Formula  Symmetry  Case  Theory  Remark  Result  experiment
monoclinic silver magnesium gallium telluride AgMgGaTe$_3$  Cc  wavelength: 213, thickness: 1200, diameter: 40, bias: 3, gap: HSE06, bands: semilocal  AMSET (on r2SCAN's bands)  -  μ$_n$ (photodiode) 527.3 cm²/Vs; μ$_h$ (photodiode) 77.3 cm²/Vs  -
rhombohedral ordered In$_{0.5}$Al$_{0.5}$As  R3m  -  HSE06  -  atomic volume 25.6 A^3/atom  -
rhombohedral magnesium cobalt aluminum sulfide Mg$_2$Co$_3$AlS$_8$  R$\bar{3}$m  -  r²SCAN  -  mass per unit volume 3.52 g/cm3; E$_{compound}$ − E$_{competing}$ phases 72 meV/atom; atomization energy per atom 4.12 eV/atom  -
Ga8As7P  F-43m  -  phonons at Γ and the response to a field (r2SCAN)  -  static dielectric constant used in AMSET 13.2; effective energy of the polar optical phonons 37 meV  -
orthorhombic C$_2$SiV$_4$  Cmcm  -  r2SCAN with the coupling to phonons  -  Sommerfeld constant from r2SCAN with any spin-orbit coupling correction included 12.02 mJ/(mol K²)  -
Ba3CoO5  P4/ncc  -  r²SCAN  -  B$_0$ 67 GPa  -
orthorhombic strontium vanadium oxide SrV$_2$O$_5$  Pmmn  -  Boltzmann equation in r2SCAN+U  -  wave-like tunneling fraction of the lattice thermal conductivity at 300 K from the Boltzmann transport equation with r2SCAN+U 3.51 %; mean fractional linewidth ⟨Γ/ω⟩ at T = 300 K from the r2SCAN+U phonon Boltzmann equation 1.52 %  -
tetragonal barium dioxide  -  -  r²SCAN  -  ε(0) 14.0  static permittivity = 10.7 (298 K, at 2 MHz)
tetragonal MnCo$_8$ intermetallic  I4/mmm  (2 1 1) facet  r²SCAN  -  work function Φ 4.44 eV  -
rhombohedral GeS$_3$Sc$_4$  R$\bar{3}$m  (01$\bar{1}$8) facet  r²SCAN  -  surface energy 0.68 J/m²  -
lutetium orthoaluminate perovskite  -  temperature: 300, mass of: O, mass: 4.0  Boltzmann equation in r2SCAN, with O's mass set to 4  -  Tr(κ$_{ph}$)/3 at T = 300 K from the phonon Boltzmann equation at the r2SCAN level, with one atomic species assigned a different mass 21.89 W/(m K); lattice thermal conductivity along the most conductive direction at 300 K (BTE, r2SCAN, atomic mass of one element changed) 23.23 W/(m K); lowest directional κ$_L$ at 300 K (r2SCAN, phonon BTE, mass of one element altered) 20.58 W/(m K); κ$_L$,max/κ$_L$,min at 300 K (r²SCAN, BTE, mass of one element modified) 1.13; direction-averaged κ$_L$ at 300 K without isotope scattering (r2SCAN phonon BTE, modified atomic mass for one element) 21.93 W/(m K); mean phonon Γ/ω at 300 K (r2SCAN BTE, atomic mass of one species altered) 1.04 %  -
Fe2P-type GePt$_2$  -  -  r²SCAN  -  shear modulus of elasticity 36 GPa; Young's modulus of elasticity 101 GPa  -
hexagonal YRh$_5$ intermetallic  P6/mmm  (11$\bar{2}$1) facet  r²SCAN  -  work function Φ 4.51 eV  -
PdGe2  Pnnm  -  r2SCAN+rVV10  -  magnetic moment per atom 0.00 Bohr magnetons per atom  -
cubic scandium telluride Sc$_3$Te$_4$  I$\bar{4}$3d  -  r²SCAN  the magnetic order is undecided  maximum local magnetic moment 0.15 μ_B; net magnetization 0.04 T; magnitude of the spin polarization at the Fermi level 38 %; FM stabilisation energy against the most favourable competing order 2 meV per magnetic atom  -
beta-lutetium orthoborate  -  temperature: 300, carriers: electrons, doping: 19  r2SCAN's bands with HSE06's correction to the gap (without spin-orbit coupling)  -  calculated band gap of the band structure used 6.95 eV  -
La2O2Te  I4/mmm  -  DD-r2SCANH with spin-orbit coupling  -  calculated E$_g$ 3.08 eV  -
Zn3MoN4  Pmn21  -  HSE06  -  calculated minimum direct energy gap 3.68 eV; calculated E$_g$ (with SOC) 3.39 eV; mass per unit volume 5.93 g/cm3; E$_{compound}$ − E$_{competing}$ phases -69 meV/atom  -
triclinic strontium titanium oxide Sr$_5$Ti$_5$O$_{13}$  P$\bar{1}$  (1 $\bar{1}$ 0) facet  r²SCAN  -  surface energy 1.10 J/m²  -
Ti3GeN  Cmcm  -  r²SCAN  -  atomic volume 13.4 A^3/atom  -
Mg3Se2S  P-3m1  -  r2SCAN+rVV10  -  mass per unit volume 3.76 g/cm3; E$_{compound}$ − E$_{competing}$ phases 11 meV/atom; atomization energy per atom 3.86 eV/atom  -
α-elemental boron  R$\bar{3}$m  -  Boltzmann equation in r2SCAN  -  off-diagonal fraction κ$_{OD}$/κ$_L$ at 300 K (BTE, r2SCAN) 0.33 %; ratio of largest to smallest principal lattice thermal conductivity at 300 K from the phonon Boltzmann equation at the r²SCAN level 1.94; minimum principal component of κ$_{ph}$(300 K) from the BTE at the r²SCAN level 88.76 W/(m K); average phonon linewidth-to-frequency ratio at 300 K from the Boltzmann transport equation with r2SCAN 0.22 %; κ$_l$,avg at T = 300 K (r²SCAN) 116.5 W/(m K)  B (rhombohedral, R-3m): thermal conductivity = 27 W/(m K) (298 K)
tetragonal TcCo$_2$In$_4$ intermetallic  P4/mmm  (1 1 2) facet  r²SCAN  -  work function Φ 4.38 eV  -
orthorhombic magnesium tin selenide Mg$_2$SnSe$_4$  Pnma  -  HSE06 with spin-orbit coupling where it matters, at 300 K  -  electron density-of-states effective mass (HSE06) 0.86 mₑ  -
spinel zinc gallium oxide  Fd$\bar{3}$m  -  GLLB-SC  -  calculated GLLB-SC direct–fundamental gap difference 0.11 eV  -
ZrSnO4  P2/c  temperature: 300  r²SCAN  -  LTC in the direction of easiest heat flow at 300 K from the phonon Boltzmann equation at the r2SCAN level 14.10 W/(m K); lattice contribution to the thermal conductivity at 300 K (directional average, single isotope per element, r2SCAN + BTE) 12.58 W/(m K); relative weight of four-phonon processes in the scattering of heat-conducting phonons at 300 K (r2SCAN Boltzmann transport) 2.6 %; phonon mean free path at which the normalized cumulative κ$_L$ reaches 0.5 (BTE with r2SCAN, T = 300 K) 46.4 nm; κ$_L$ along a at 300 K (BTE, r2SCAN) 13.83 W/(m K); r2SCAN lattice thermal conductivity κ$_L$ in the b direction at 300 K from the phonon Boltzmann equation 10.00 W/(m K)  -
monoclinic As$_2$CaO$_8$Sn  C2/m  -  r²SCAN  -  formation energy per atom -1.87 eV/atom  -
trigonal FeCo$_3$Al$_2$ intermetallic  P$\bar{3}$m1  (11$\bar{2}$0) facet  r2SCAN+rVV10  -  surface energy 2.72 J/m²  -
tetragonal iron carbide Fe$_8$C  I4/mmm  (1 0 3) facet  r²SCAN  -  work function Φ 4.26 eV  -
orthorhombic thulium antimonide Tm$_5$Sb$_2$  Cmcm  -  r2SCAN+rVV10  4f moments left out; the magnetic order is undecided  magnetic moment per atom 0.02 Bohr magnetons per atom  -
monoclinic ordered ZnTe$_{0.5}$S$_{0.5}$  Cm  -  AMSET without the carriers' screening of phonons (r2SCAN's bands fitted to HSE06's, with spin-orbit coupling)  -  ratio of POP to total scattering rate for electrons in the pristine crystal at T = 300 K 97 %; AMSET n-type PF_best/PF_worst at 300 K and the optimal doping for the best axis 1.0; maximum n-type power factor along the best axis at 300 K (AMSET) 3.1 μW/(cm K²); electron conductivity σ$_n$ at 300 K (10¹⁹ electrons/cm³, AMSET) 283 S/cm; μ$_e$ (n = 10¹⁹ cm⁻³, 300 K, AMSET) 177 cm²/Vs  -
orthorhombic lanthanum silver antimonide LaAg$_2$Sb$_2$  Cmcm  -  Eliashberg theory (on r2SCAN's linear response, with PBEsol's spin-orbit correction)  -  r2SCAN λ⟨ω²⟩ with spin-orbit correction where applied 53 meV²; r2SCAN logarithmically averaged phonon energy ħω_log, with the spin-orbit coupling correction if any 7.4 meV  -